First-principles data

At the PET-MAD (a learned potential) level, a Σ13(510) Mo grain boundary with C at interstitial site 2 and C substituted at the tight site shows a segregation energy per defect of -1.85 eV, a boundary energy of -0.654 J/m² and an excess volume of 0.494 Å.
According to r2SCAN, the molybdenum Σ11(332) boundary hosting oxygen in interstitial void no. 1 has a segregation energy per defect of -2.45 eV, an excess volume of 0.406 Å and a specific resistance of 1.066 fΩ m².
According to r2SCAN, a (20-21) GB in Ru with C and O interstitials at sites 1 and 2 respectively has a segregation energy per defect of -0.989 eV, an excess volume of 0.538 Å and a specific resistance of 0.9054 fΩ m².
According to PET-MAD (a learned potential), a Σ9(221) grain boundary in Ir with H in hole 1 and H in hole 3 has a segregation energy per defect of -0.474 eV and an excess volume of 0.454 Å.
According to PET-MAD (a learned potential), a Σ17(410) grain boundary in Cu, second form, with S in hole 1 and S in hole 3 has a segregation energy per defect of -1.04 eV and an excess volume of 1.39 Å.
According to PET-MAD (a learned potential), a Σ3 (111) twin boundary in rhodium with sulfur replacing one host atom at the spacious site and fluorine replacing one at the crowded site per 2 boundary unit cells has a segregation energy per defect of -1.31 eV, a boundary energy of -3.30 J/m² and an excess volume of 2.06 Å.
At the PET-MAD (a learned potential, grain ang: 16, relaxed ang: 12) level, a Σ7(123) grain boundary in W with B in hole 1 shows a segregation energy per defect of -3.10 eV, a boundary energy of -0.368 J/m² and an excess volume of 0.480 Å.
At the PET-MAD (a learned potential) level, a Σ5(310) molybdenum grain boundary with carbon segregated to both interstitial site 1 and the spacious substitutional site, and oxygen to interstitial site 2 shows a segregation energy per defect of -1.55 eV and an excess volume of 1.32 Å.
At the PET-MAD (a learned potential) level, the Mo Σ3(112) GB with interstitial S (site 1) and two Mo vacancies (large-volume and small-volume sites) in a 2× supercell shows a segregation energy per defect of -1.45 eV and an excess volume of 0.788 Å.
According to PET-OMATPES (a learned potential), the Si-doped Co Σ5(310) GB (interstitial site 1) has a segregation energy per defect of -0.655 eV, a boundary energy of 0.909 J/m² and an excess volume of 0.637 Å.
At the PET-MAD (a learned potential) level, a Σ13(510) Rh grain boundary with Si at interstitial site 3 and substitutional B at the tight site shows a segregation energy per defect of -1.36 eV and an excess volume of 0.671 Å.
At the PET-MAD (a learned potential) level, a Σ7(123) grain boundary in W with O in hole 1 and O in hole 3, in a 2-fold cell shows a segregation energy per defect of -3.10 eV and an excess volume of 0.452 Å.